First-principles data

Crystal; Symmetry; Method; Remark; net magnetic moment μ [μ_B/atom]
CrCuF6; R-3; r2SCAN meta-GGA; -; 0.12
PtSbTe; P2_13; DFT (PBEsol); -; 0.00
Ba2TiOF6; Cc; HSE06 hybrid DFT; -; 0.00
CdHgSeTe; R3m; r2SCANh; -; 0.00
Cl12Pb7Se; R-3; r2SCAN+rVV10; -; 0.00
LaMg6In6; Immm; r2SCAN meta-GGA; -; 0.00
CrF12Na6; P-1; r2SCAN meta-GGA; the magnetic order is undecided; 0.00
CoInLa4; C2/m; r2SCAN+rVV10; -; 0.00
10H-silicon carbide; P3m1; HSE06 hybrid DFT; -; 0.00
Sc6AsSe5; C2/m; r2SCAN meta-GGA; -; 0.00
Zn2GeTe4; I-4; r2SCAN meta-GGA; -; 0.00
CdCu2O4; I4_1/a; r2SCAN+U; -; 0.00